First-principles data

ZnGaInO$_4$ in P2/m, pair made of a Sn substitutional on In and a Zn-on-Ga antisite defect, Ga and Zn ordered in rows, charge 0, on the In site with 6 O at 2.17 to 2.23 Å; r2SCAN (remark: such values missed their lab check); defect-induced change in the 1s binding energy of one oxygen atom 4.0 Å from the center of the defect (initial-state model, relative to the perfect crystal) -0.58 eV
alpha-quartz SiO$_2$, pair made of a B substitutional on Si and an O vacancy, charge +1, atom: B with 3 O at 1.35 to 1.37 Å, part of the defect; r²SCAN ΔSCF (remark: such values missed their lab check, which had only other elements; an unsure alignment); B 1s BE shift referenced to the boron-on-silicon defect with charge -1 2.14 eV; B 1s BE shift due to initial-state effects, relative to the B-on-Si defect at q = -1 2.00 eV